First-principles data

* ordered V2W2.5Mo0.5 (P4/mmm): r2SCAN average Bader charge of V 0.75 e, average Bader charge of W -0.60 e, average Bader charge of Mo 0.01 e
* Sr2PbMnBr8 (P2/m): r2SCAN+U+rVV10 magnitude of the spin contribution to the manganese magnetic moment in the presence of SOC 4.58 μB
* Sr3PdAg3 (C2/m): r2SCAN average Bader charge of Sr 1.34 e, average Bader charge of Pd -1.05 e, average Bader charge of Ag -0.99 e
* Li2SrZn2Ge2 (R-3m): r2SCAN ⟨V_Bader⟩(Li) 3.7 Å3, ⟨V_Bader⟩(Sr) 20.1 Å3, ⟨V_Bader⟩(Zn) 21.1 Å3, ⟨V_Bader⟩(Ge) 33.0 Å3
* SbOF (P21/m): r2SCAN+rVV10 minimum antimony–fluorine bond distance d_min 1.96 Å, minimum antimony–oxygen bond distance d_min 2.00 Å
* Ag2GeTeS2 (Imm2): r2SCAN+rVV10 cell volume per atom 24.8 Å³ per atom
* NbPdAl (I4mm): r2SCAN absorptive part of the interband relative permittivity at 0.5 eV 14, absorptive part of the interband relative permittivity at 0.75 eV 25, absorptive part of the interband relative permittivity at 1 eV 32, absorptive part of the interband relative permittivity at 1.25 eV 42, absorptive part of the interband relative permittivity at 1.5 eV 32, absorptive part of the interband relative permittivity at 2 eV 23
* La2Ni3Zn (Fmmm): r2SCAN absorptive part of the interband relative permittivity at 0.5 eV 57, absorptive part of the interband relative permittivity at 0.75 eV 39, absorptive part of the interband relative permittivity at 1 eV 32, absorptive part of the interband relative permittivity at 1.25 eV 33, absorptive part of the interband relative permittivity at 1.5 eV 29, absorptive part of the interband relative permittivity at 2 eV 24
* Ca2PdZn3 (R-3m): r2SCAN unscreened plasma energy of the conduction electrons 5.91 eV, lowest bare plasma energy over all polarisations 5.45 eV, energy of the lowest-lying plasmon 11.08 eV, negative of the ratio of the real to the imaginary part of the permittivity at 633 nm 1.3, solar absorptance α_s (opaque) 25 %, visible light transmittance of a 10 nm film 39 %
* C28H26N4O8 (P-1): r2SCAN + SOC valence-band spin splitting 0.00 meV, valence-band spin-splitting strength α_v 0.00 eV Å, conduction band spin-splitting energy 0.00 meV, conduction-band spin-splitting constant α 0.00 eV Å
* Tl2C2O4 (P21/c): r2SCAN C11 22.7 GPa, C12 15.8 GPa, C13 15.0 GPa, C22 35.4 GPa, C23 13.6 GPa, C33 22.0 GPa
* Pd4Ag4Au (I4/mmm): r2SCAN C11 223 GPa, C12 85.1 GPa, C13 121 GPa, C33 178 GPa, C44 60.5 GPa, C66 22.8 GPa
* SrAl2Sb2 (R-3m): HSE06 calculated min. direct gap 0.99 eV, calculated band gap with SOC 0.28 eV, calculated lowest direct energy gap with spin–orbit effects 0.96 eV
* CaRuGe3 (I4mm): r2SCAN N(E_F) 0.51 per eV per atom
* Cs2Lu7CCl18 (R-3): r2SCAN+rVV10 Cs 5p PDOS per atom integrated over occupied states 6.0, occupied Cs 5p band centre relative to E_F -10.03 eV, Lu 5d PDOS per atom integrated over occupied states 1.5, occupied Lu 5d band centre relative to E_F -5.58 eV, Lu 4f PDOS per atom integrated over occupied states 14, occupied Lu 4f band centre relative to E_F -6.39 eV
* HfTiO4 (I41md): r2SCAN shifted to the HSE06 gap energy at which direct absorption first reaches 1 per micrometre 4.25 eV, calculated absorption onset energy minus bandgap 0.28 eV, energy at which direct absorption first reaches 10 per micrometre 4.63 eV, α_dir(589 nm) 0.00 per μm, ideal solar cell efficiency η (thickness L = 0.5 μm, direct absorption) 0.0 %